First-principles data

Compound & Symmetry & System & Functional & Result \\
\hline
monoclinic HfO$_{2}$ & - & pair made of a lutetium atom occupying a hafnium lattice site and a tantalum atom occupying a hafnium lattice site, charge -1, spin 1/2, about C1 symmetry, nucleus: Ta with 7 O at 2.00 to 2.24 Å, part of the defect and with the most spin & r2SCAN on HSE06 geometries & spin-up minus spin-down electron count in the atom's Voronoi cell 0.642 electrons \\
4H-SiC & P63mc & Be on C's site, 4H polytype, charge +3, spin 1/2, on the quasi-cubic site of C, about C1 symmetry, nucleus: Si with 3 C at 1.85 to 1.88 Å, with the most spin & HSE06 hybrid DFT & spin-up minus spin-down electron count in the atom's Voronoi cell 0.239 electrons; spin-up minus spin-down s occupation in the atom's PAW sphere 0.017 electrons; integrated p spin density inside the atomic PAW sphere 0.081 electrons; d-orbital spin population in the atom's PAW sphere 0.005 electrons \\